DFT results

* MoO2(001) (P4_2/mnm)/CaTe(100) (Fm-3m): r2SCAN+rVV10 with HSE06 band edges (remark: this method failed a lab check: a barrier's change between two metals on one substrate) n-type Schottky barrier 1.85 eV, p-type Schottky barrier 0.18 eV
* I41/amd MoB(001) on Pnnm RuSb2(101): r2SCAN+rVV10 shortest film–substrate distance 2.19 Å, interfacial dipole -0.08 eV
* AlP–In0.25Al0.6875Ga0.0625P heterointerface (substrate: GaP(001)): HSE06 + SOC CBO (In0.25Al0.6875Ga0.0625P − AlP) 0.117 eV, VBO (AlP − In0.25Al0.6875Ga0.0625P) -0.295 eV, computed band gap of AlP 2.204 eV, computed band gap of In0.25Al0.6875Ga0.0625P 2.026 eV
* ZnGeAs2(100) (I-42d)/Ga2AsP(001) (P-4m2) [zincblende (100)] heterojunction, lattice match 3: HSE06 (remark: not checked against measurements) VBO (ZnGeAs2 − Ga2AsP) 0.28 eV, CBO (ZnGeAs2 − Ga2AsP) -0.44 eV
* TaSb2(20-1) (C2/m)/SiO2(100) (I-42d): r2SCAN+rVV10 with HSE06 band edges (remark: this method failed a lab check: a barrier's change between two metals on one substrate) n-type Schottky barrier 3.01 eV, p-type Schottky barrier 4.81 eV
* amorphous ZrO2–crystalline Hf3WC4 interface: r²SCAN (remark: a learned potential made the glass; this method failed its lab check) metal gate effective work function 3.957 eV
* NbPd3/AlGaN2(000-1) contact: r2SCAN with HSE06 band edges (remark: this method failed its lab check) n-type Schottky barrier 2.18 eV, p-type Schottky barrier 2.00 eV
* vertical CdPSe3/In2Se3-oct heterostructure of monolayers: r2SCAN+rVV10 with HSE06 band edges (remark: this method failed a lab check: barrier for holes) VBO (In2Se3-oct − CdPSe3) -0.627 eV
* CoAl(110) on a BaO(001) substrate: r2SCAN+rVV10 (remark: this method failed a lab check: a work of adhesion's change between two substrates) ideal work of separation (W_sep) 0.91 J m⁻², adhesion energy W_ad (capped at twice the metal's surface energy) 0.91 J m⁻², contact angle 131 °
* Ir(110) (Fm-3m)/YCuS2(001) (Pnma): r2SCAN+rVV10 with HSE06 band edges (remark: this method failed a lab check: a barrier's change between two metals on one substrate) n-type Schottky barrier 1.47 eV, p-type Schottky barrier 1.18 eV
* amorphous ZrO2 on top of Ga2AsP: r2SCAN with hybrid band edges (remark: a learned potential made the glass; this method failed its lab check) conduction band offset (ZrO2 relative to Ga2AsP) 1.178 eV, valence band offset (hole barrier) 2.454 eV
* GeS monolayer supported on Co(10-10): r2SCAN+rVV10 (remark: the sheet didn't stay whole) unrelaxed W_sep 2.782 J m⁻², monolayer–substrate separation 1.609 Å, WF of the contact 4.857 eV, change in vacuum level upon adsorption of the 2D material -0.722 eV
* ScSe/3C-SiC(001) contact: r2SCAN with HSE06 band edges (remark: this method failed its lab check) n-type Schottky barrier 0.15 eV, p-type Schottky barrier 2.07 eV
* MoSSe monolayer (Se side down) supported on Mo(111): r2SCAN+rVV10 unrelaxed W_sep 1.592 J m⁻², monolayer–substrate separation 2.051 Å, WF of the contact 4.034 eV, change in vacuum level upon adsorption of the 2D material 1.018 eV
* In0.375Al0.625As0.6875P0.3125–In0.0625Al0.125Ga0.8125As heterointerface (substrate: GaAs(001)): HSE06 + SOC CBO (In0.0625Al0.125Ga0.8125As − In0.375Al0.625As0.6875P0.3125) -0.160 eV, VBO (In0.375Al0.625As0.6875P0.3125 − In0.0625Al0.125Ga0.8125As) -0.331 eV, computed band gap of In0.375Al0.625As0.6875P0.3125 1.850 eV, computed band gap of In0.0625Al0.125Ga0.8125As 1.359 eV
* P4/mmm TiAlN2(001) [rock salt (100)] on P-6m2 ZrTe(10-10): r2SCAN+rVV10 separation work 1.11 J m⁻², shortest film–substrate distance 2.94 Å, ΔΦ (TiAlN2 relative to ZrTe) -2.74 eV